When a metal–ferroelectric–metal stack (P4mm PbZr0.5Ti0.5O3 (001) film, RhAl (001) electrodes with Rh termination, short-circuited) (16 cation planes thick, ending in (Zr,Ti)O2 below and PbO above, ordered alloy, CsCl-type RhAl strained to fit the film, abrupt single-domain model, polarized toward the top interface, at the interface that the polarization points away from) is calculated with r2SCAN+rVV10 (remark: not checked against measurements; the electrode is strained by up to 5.2%), the areal density of Ti(film)–Rh(electrode) contacts is 12.6 per nm², the min. contact length (film Ti to electrode Rh) is 3.13 angstrom and the average Ti(film)–Rh(electrode) contact distance is 3.14 angstrom.